Computed values

Q: What does r²SCAN give for Nb6Mn6BeSi3As2 [P3]?
A: The largest atomic magnetic moment is 3.05 Bohr magnetons, the J_s is 0.00 T, the absolute DOS spin polarization at E_F is 1 % and the min(E_non-FM) − E_FM is -34.6 meV per magnetic atom.

Q: What does r²SCAN give for trigonal Sc4B3Bi [P3m1] (remark: the magnetic order is undecided)?
A: The largest atomic magnetic moment is 0.25 Bohr magnetons, the J_s is 0.05 T, the absolute DOS spin polarization at E_F is 6 % and the min(E_non-FM) − E_FM is 0.0 meV per magnetic atom.

Q: What does r²SCAN give for triclinic BaAg2MnO6 [P-1]?
A: The largest atomic magnetic moment is 2.45 Bohr magnetons, the J_s is 0.00 T and the min(E_non-FM) − E_FM is -9 meV per magnetic atom.

Q: What does r²SCAN give for tetragonal Ta2RuAu [P4/nmm] (remark: the magnetic order is undecided)?
A: The largest atomic magnetic moment is 0.22 Bohr magnetons, the J_s is 0.03 T, the absolute DOS spin polarization at E_F is 32 % and the min(E_non-FM) − E_FM is 0.0 meV per magnetic atom.

Task: estimate the r2SCAN+rVV10 result for triclinic GeV2S7 [P-1] (remark: the magnetic order is undecided).
Answer: largest atomic magnetic moment 1.25 Bohr magnetons, J_s 0.13 T, absolute DOS spin polarization at E_F 100 % and min(E_non-FM) − E_FM 0.0 meV per magnetic atom

Q: What does r2SCAN+rVV10 give for CuSO4·5H2O [P-1] (remark: the magnetic order is undecided)?
A: The largest atomic magnetic moment is 0.77 Bohr magnetons, the J_s is 0.07 T and the min(E_non-FM) − E_FM is 0.0 meV per magnetic atom.

Q: What does r2SCAN+rVV10 give for triclinic BiNbSbSe6 [P-1]?
A: The largest atomic magnetic moment is 0.25 Bohr magnetons and the J_s is 0.00 T.

Task: estimate the r2SCAN+U result for orthorhombic FePdF4 [Cmmm].
Answer: largest atomic magnetic moment 3.42 Bohr magnetons, J_s 0.30 T and min(E_non-FM) − E_FM -41 meV per magnetic atom